Q: What does DFT (r2SCAN) give for tetragonal CuIrTi6 (I4/mmm)?
A: The computed E_gap is 0.00 eV.

Task: estimate the r²SCAN+U+rVV10 result for triclinic InVBF6 (P1).
Answer: stiffness coefficient c11 37.8 GPa, stiffness coefficient c12 20.5 GPa, stiffness coefficient c13 9.5 GPa, stiffness coefficient c22 38.5 GPa, stiffness coefficient c23 12.4 GPa and stiffness coefficient c33 10.0 GPa

Task: estimate the DFT (r2SCAN) result for PtAuZn6 (R-3m).
Answer: d_NN(Zn–Zn) 2.59 angstrom, first-neighbor distance r(Pt–Zn) 2.63 angstrom and first-neighbor distance r(Au–Zn) 2.67 angstrom

Q: What does DFT (r2SCAN) give for orthorhombic MoMgSc2 (Pmmm)?
A: The Im ε_inter at ħω = 3 eV is 13 and the Im ε_inter at ħω = 5 eV is 6.5.

Task: estimate the DFT (r2SCAN) result for cubic Ga4Ir4Sr3 (I-43m).
Answer: mean atomic volume 21.2 Å³/atom

Q: What does DFT (r2SCAN) give for orthorhombic Rh3Mg2Ge (Cmmm)?
A: The reflectivity for light of wavelength 450 nm is 50 %, the reflectivity for light of wavelength 550 nm is 52 %, the reflectivity for light of wavelength 633 nm is 53 % and the reflectivity for light of wavelength 650 nm is 54 %.

Task: estimate the r²SCAN with spin–orbit coupling result for K3Ac2BiO6 (C2/m).
Answer: spin splitting of the valence band 0.00 meV, valence-band spin-splitting constant 0.00 eV Å, SOC-induced conduction-band spin splitting 0.00 meV and coefficient α of the linear-in-k spin splitting in the conduction band 0.00 eV Å

Q: What does DFT (r2SCAN) give for Ca3SeS2 (P-3m1)?
A: The V_zz at the Se nucleus is 2.04 ×10²¹ V/m², the EFG asymmetry parameter η at the Se site is 0.00, the V_zz at the S nucleus is -0.43 ×10²¹ V/m², the EFG asymmetry parameter η at the S site is 0.00, the magnitude of the S quadrupole coupling constant is 0.719 MHz and the position of the highest-frequency peak in the sulfur NQR spectrum is 0.360 MHz.